Computed values

ordered HfS0.5Se1.5 (space group P3m1) | DFT-LDA | formation energy from the elements -1.4 eV atom⁻¹
Nb4Ru8TaTi3 (space group P4mm) | r2SCAN meta-GGA | formation energy from the elements -0.5 eV atom⁻¹
CuMg (space group Pm-3m) | DFT (PBEsol) | formation energy from the elements -0.1 eV atom⁻¹
TiGe2 (titanium digermanide) (space group P6/mmm) | r2SCAN meta-GGA | formation energy from the elements 0.0 eV atom⁻¹
FeLaNdO4 (space group I4mm) | DFT (PBEsol) (remark: doubtful) | formation energy from the elements -2.8 eV atom⁻¹
In3Te2S (space group P-3m1) | r2SCAN meta-GGA | formation energy from the elements -0.4 eV atom⁻¹
Al4C2Sn (space group R3m) | r2SCAN+rVV10 (remark: doubtful: it includes the strain energy of another functional's geometry) | formation energy from the elements 0.0 eV atom⁻¹
Al4IrNiRh2 (space group Pmm2) | DFT (PBE) (remark: doubtful: it includes the strain energy of another functional's geometry) | formation energy from the elements -0.9 eV atom⁻¹
N3NbTi2 (space group P-3m1) | SevenNet-0 (machine-learned potential) | formation energy from the elements -1.5 eV atom⁻¹
C2NiO6Sn (space group R-3) | PBE+U | formation energy from the elements -1.7 eV atom⁻¹
AlIn2Sb3 (space group Cc) | MACE-MPA-0+D3(BJ) (machine-learned potential) | formation energy from the elements -0.1 eV atom⁻¹
NbO8TiV2 (space group Pmmm) | DFT-LDA (remark: doubtful: it includes the strain energy of another functional's geometry) | formation energy from the elements -3.0 eV atom⁻¹
Mn3Sc2Si (space group P6_3/mmc) | DFT (PBE) | formation energy from the elements -0.4 eV atom⁻¹
ordered InSe0.75S0.25 (space group P3m1) | DFT-LDA | formation energy from the elements -0.5 eV atom⁻¹
InN6Sc2Y3 (space group Cm) | DFT (PBEsol) | formation energy from the elements -1.6 eV atom⁻¹
AuSbSe2 (space group R3m) | DFT (PBEsol) | formation energy from the elements -0.1 eV atom⁻¹
Al3InB2N6 (space group P1) | DFT (PBEsol) | formation energy from the elements -1.0 eV atom⁻¹
LaSc2SbO6 (space group R32) | AM05 (remark: doubtful: it includes the strain energy of another functional's geometry) | formation energy from the elements -2.8 eV atom⁻¹
Au8SSe6W (space group P3m1) | DFT-LDA (remark: doubtful: it includes the strain energy of another functional's geometry) | formation energy from the elements 0.6 eV atom⁻¹
CuH12N2O6Si (space group P-1) | rev-vdW-DF2 | formation energy from the elements -1.0 eV atom⁻¹
MgZnHf2O6 (space group R3) | MACE-MPA-0 (machine-learned potential) | formation energy from the elements -3.1 eV atom⁻¹
V3Sn2O9 (space group Cc) | PBE+U | formation energy from the elements -2.2 eV atom⁻¹
Ni3V13 (space group P4/mmm) | DFT (PBEsol) | formation energy from the elements -0.1 eV atom⁻¹
eta-AuSn4 (space group Ccce) | DFT-LDA (remark: doubtful: it includes the strain energy of another functional's geometry) | formation energy from the elements -0.1 eV atom⁻¹ [measured: AuSn4 (η, PtSn4 type, Aea2): formation enthalpy -39.5 kJ/mol]